Calculations on high-temperature clinoenstatite (MgO3Si) [C2/c] ((001) in-plane biaxial strain of +3%) with PBE0 yield a calculated band gap of 7.2 eV. When unstrained MgO3Si (enstatite, Pbca) is measured, the band gap is 8.8 eV (300 K, normal-incidence specular reflectance).
Calculations on As2CdSrZn [P3m1] ((0001) in-plane biaxial strain of +3%) with r2SCAN+D4 yield a cell volume per atom of 25 Å^3/atom.
Calculations on As4Li7Ta [C2/c] with rSCAN (remark: doubtful: it includes the strain energy of another functional's geometry) yield a ΔHf of -0.8 eV atom⁻¹.
With DFT-PBEsol, we obtain for ordered In0.5Al0.5P0.5As0.5 [P3m1] an elastic tensor component C13 of 37.02 GPa, an elastic tensor component C33 of 140.0 GPa, an elastic tensor component C44 of 27.46 GPa, a Poisson's ratio νH in the Hill approximation of 0.289, a HV (empirical estimate) of 5.075 GPa and a longitudinal wave velocity of the polycrystalline aggregate of 5.149 km s⁻¹.
With WC, we obtain for Ba2LiO4Sc [P4/mmm] ((001) in-plane biaxial strain of +1%) a calculated lowest direct bandgap of 1.942 eV.
With rVV10, we obtain for Ge2SbInS5 [P3m1] a cell volume per atom of 23 Å^3/atom.
Calculations on Cu3Se4Ta [P-43m] with DFT-PBE (remark: without LO-TO splitting) yield a highest optical phonon frequency at Γ of 270 cm⁻¹.
With SevenNet-l3i5 (machine-learned potential), we obtain for AlLaO3 [P3m1] a lowest q = 0 optical phonon frequency ν_opt (minus sign if imaginary) of 115.3 cm⁻¹.